Formula, Functional, Modulus of the imaginary harmonic frequency of the transition structure [cm⁻¹], Internuclear distance of the partially broken C-H bond in the activated complex [angstrom], Internuclear distance of the partially broken N-C bond in the activated complex [angstrom], Internuclear distance of the partially formed N-H bond in the activated complex [angstrom]
gas-phase reaction Hf(NHEt)(NMe2)3 → Hf(NH2)(NMe2)3 + C2H4, PBE0-D3(BJ), 1069, 1.708, 1.546, 1.153